Within MACE-MPA-0 (machine-learned potential), TiCr2O6 in P-31m is found to have a shear modulus (VRH average) of 82.48 GPa, a Hill-averaged Young's modulus of 215.0 GPa, an elastic constant C11 of 297.1 GPa, an elastic constant C12 of 136.4 GPa, an elastic constant C13 of 133.9 GPa and an elastic constant C33 of 244.9 GPa.
FrLuS2 in R-3m was studied in HISS, where its shear modulus (VRH average) equals 30.05 GPa, its Hill-averaged Young's modulus equals 74.70 GPa, its elastic constant C11 equals 91.44 GPa, its elastic constant C12 equals 24.74 GPa, its elastic constant C13 equals 25.59 GPa and its elastic constant C33 equals 101.9 GPa.
Within PET-OMAD-S (machine-learned potential), Zr5TiSi4 in P4/m, No. 83 is found to have a shear modulus (VRH average) of 70.87 GPa, a Hill-averaged Young's modulus of 178.0 GPa, a maximum zone-centre phonon frequency ω_max of the modelled cell of 403.0 1/cm, a mixing energy relative to Ti3Si2 and Zr3Si2 in the P4/mbm structure of -0.061 meV per atom, an isotropic Poisson ratio (VRH) of 0.256 and a speed of sound (longitudinal, polycrystalline) of 6.118 km/s.
Experiment gives CaZrO3 (Pnma) a Young's modulus of 180 GPa (ceramic). Within rigid-ion Morse (force field), CaZrO3 in R3c, No. 161 is found to have a shear modulus (VRH average) of 87.68 GPa, a Hill-averaged Young's modulus of 227.1 GPa, an elastic constant C11 of 314.5 GPa, an elastic constant C12 of 138.1 GPa, an elastic constant C13 of 137.2 GPa and an elastic constant C33 of 227.4 GPa.